Calculated properties

crystal, symmetry, case, functional, remark, result
VWIrRh5, Amm2, -, r²SCAN, -, density of states within about 0.4 eV of the Fermi level 0.645 states/eV per atom; shear modulus (Hill average) 157.5 GPa; Young's modulus (Hill average) 403.5 GPa; energy of mixing from W2IrRh5 and V2IrRh5 in the Amm2 structure -3.776 meV/atom; Poisson's ratio (Hill average) 0.281; longitudinal speed of sound in a polycrystal 6.047 km/s
Cu₂HgGeS₃Se, "Cm, #8", "(010) face, 3.9 Å thick layer", HISS, -, theoretical band gap 2.7 eV
YMnPdSi₂, "I4̄m2, #119", -, HSE, -, theoretical band gap 0.0 eV
PdNi₄Cu₄, "I4/mmm, #139", "(001) face, 3.5 Å thick layer", GGA-PBEsol, -, largest spin moment on one atom 0.635 μB
L12 TiRh₃, -, "yttrium substitutional on rhodium, 1 out of 24", HSE, -, substitution energy 1.2 eV
HfMoSb, I4/mmm, "neutral Mo-on-Hf antisite, 30-atom cell, from the pure elements", rev-vdW-DF2, doubtful: it includes the strain energy of another functional's geometry, formation energy 2.0 eV
La2Pd6Zn, P-3m1, "(10-11) surface, 7.6 Å film", GGA-PBEsol, -, density of states within about 0.2 eV of the Fermi level 0.299 states/eV per atom
KLi2F3, I4/mmm, "(100) surface, 3.8 Å film", N12-SX, -, theoretical band gap 7.5 eV
Sc₃InAl₄N₈, "Pm, #6", "oxygen substitutional on nitrogen (site 3 of 8), O doping level: 4.17%", r²SCAN, -, lattice constant a 7.794 Å; lattice constant b 3.287 Å; lattice constant c 7.814 Å; mean distance from the doped site to its 4 nearest neighbours 2.095 Å; change in volume per atom 0.391 %
Ti2NbRu3, -, "(110) film, about 9 Å thick ({110} on the underlying cubic axes), with Co for the outermost Ru", HISS, -, theoretical band gap 0.0 eV
SrAu₃Sn₃, "Pmmn, #59", -, SevenNet-0 (machine-learned potential), doubtful: it relaxed to a cell whose proportions differ from the given one's by over 8%, lowest optical phonon at the zone centre (negative if imaginary) 24.65 cm⁻¹
Ge₈S₃Se₃Te₂, "Cm, #8", -, r2SCAN+rVV10, -, lattice constant a 9.148 Å; lattice constant b 7.639 Å; lattice constant c 11.02 Å
HfMoS₂TeSe, "Imm2, #44", -, PET-MAD-S 1.6 (machine-learned potential), -, shear modulus (Hill average) 16.62 GPa; Young's modulus (Hill average) 44.35 GPa; highest zone-centre vibration of the computed cell 381.5 cm⁻¹; energy of mixing from Hf2S2TeSe and Mo2S2TeSe in the Imm2 structure 99.54 meV/atom; Poisson's ratio (Hill average) 0.334; longitudinal speed of sound in a polycrystal 3.202 km/s
Mg₅AgIn₄, "P4/mmm, #123", "neutral magnesium antisite on the silver site, 40-site supercell", r²SCAN, -, mean outward shift of the defect site's first shell of neighbours 0.098 Å; largest shift of a host atom 0.099 Å
Y₂Sc₃AlN₆, "C2, #5", "hafnium substitutional on scandium (site 2 of 3), 1 out of 9", HSE, -, theoretical widest gap near the Fermi level 1.259 eV; theoretical gap between filled and empty levels 0.000 eV
Sn₆Ge₅Si₅, "P3m1, #156", -, r2SCAN+D3(BJ)-ATM, -, theoretical gap between filled and empty levels 0.000 eV